{"formula": "orthorhombic ZrMoO4", "sg": "Cmmm, no. 65", "case": "(100) facet, 6.7 Å thick", "xc": "HSE06 hybrid DFT", "magnetization M [μB/atom]": 0.33}
{"formula": "tetragonal MnCoTe2", "sg": "P-4m2, no. 115", "case": "2D slab, layer count 3", "xc": "rVV10", "remark": "doubtful: the cells may be in different spin or electronic states, so their differences needn't come from the stated change", "magnetization M [μB/atom]": 0.72}
{"formula": "monoclinic MnTe2S6", "sg": "C2/m, no. 12", "case": "2D slab, thickness 1 layer", "xc": "HSE06 hybrid DFT", "magnetization M [μB/atom]": 0.33}
{"formula": "V2Fe3Si", "sg": "P63/mmc", "case": "(10-10) surface, 8.0 Å film", "xc": "r2SCAN meta-GGA", "remark": "doubtful", "magnetization M [μB/atom]": 0.83}
{"formula": "hexagonal Fe3As", "sg": "P63/mmc, no. 194", "case": "(10-10) facet, 4.3 Å thick", "xc": "mBEEF", "magnetization M [μB/atom]": 1.91}
{"formula": "tetragonal KMoPO5Cl", "sg": "P4/nmm, no. 129", "case": "(100) facet, 6.4 Å thick", "xc": "r2SCAN+rVV10", "magnetization M [μB/atom]": 0.11}
{"formula": "MnNiSe3", "sg": "R-3", "case": "(0001) surface, 10.5 Å film", "xc": "rMS-RPBEl", "remark": "doubtful", "magnetization M [μB/atom]": 0.59}
{"formula": "Co2PtNiCu4", "sg": "P3m1", "case": "(11-20) surface, 3.8 Å film", "xc": "DFT (PBEsol)", "magnetization M [μB/atom]": 0.56}
{"formula": "cubic Cu4ZnCdO8", "sg": "F-43m, no. 216", "xc": "HSE06 hybrid DFT", "magnetization M [μB/atom]": 0.57}
{"formula": "tetragonal HfMn2P2", "sg": "I4/mmm, no. 139", "case": "(100) facet, 3.8 Å thick", "xc": "DFT-LDA", "magnetization M [μB/atom]": 0.80}
{"formula": "Ti4CoAg3", "sg": "P4/mmm", "xc": "r2SCAN meta-GGA", "magnetization M [μB/atom]": 0.54}
{"formula": "Fe5Ir", "sg": "P4/mmm", "case": "(101) surface, 10.7 Å film", "xc": "HISS", "magnetization M [μB/atom]": 2.74}
{"formula": "tetragonal ZrCo2Ni4", "sg": "I4/mmm, no. 139", "case": "(101) facet, 7.3 Å thick", "xc": "DFT (PBEsol)", "magnetization M [μB/atom]": 0.63}
{"formula": "ScCoCuIn", "sg": "F-43m", "xc": "HSE06 hybrid DFT", "remark": "doubtful", "magnetization M [μB/atom]": 0.44}
{"formula": "HfV2O6", "sg": "C2/m", "xc": "AM05", "magnetization M [μB/atom]": 0.22}
{"formula": "Ruddlesden-Popper Sr3Fe2O6", "sg": "I4/mmm", "case": "(101) surface, 3.7 Å film", "xc": "HSE06 hybrid DFT", "remark": "not the ground state", "magnetization M [μB/atom]": 0.91}
{"formula": "cubic Mn2RuSn", "sg": "F-43m, no. 216", "xc": "DFT-LDA", "remark": "doubtful", "magnetization M [μB/atom]": 0.51}
{"formula": "tetragonal TiAg2Ga", "sg": "P4/mmm, no. 123", "xc": "DFT (PBEsol)", "magnetization M [μB/atom]": 0.23}
{"formula": "AlVO3", "sg": "C2/m", "xc": "r2SCAN meta-GGA", "magnetization M [μB/atom]": 0.40}
{"formula": "monoclinic LaVOSe2", "sg": "C2/m, no. 12", "case": "(010) facet, 5.8 Å thick", "xc": "DFT (PBEsol)", "magnetization M [μB/atom]": 0.27}
{"formula": "tetragonal Co3Pt", "sg": "I4/mmm, no. 139", "case": "(100) facet, 7.2 Å thick", "xc": "r2SCAN meta-GGA", "magnetization M [μB/atom]": 1.57}
{"formula": "tetragonal RhCo2Pt", "sg": "I-4m2, no. 119", "xc": "HISS", "magnetization M [μB/atom]": 1.41}
{"formula": "tetragonal VO", "sg": "P4/nmm, no. 129", "case": "(001) facet, 13.4 Å thick", "xc": "LDA+SOC", "magnetization M [μB/atom]": 0.14}
{"formula": "monoclinic TaMnTe2", "sg": "P21/c, no. 14", "case": "2D slab, thickness 1 layer", "xc": "DFT-LDA", "magnetization M [μB/atom]": 0.14}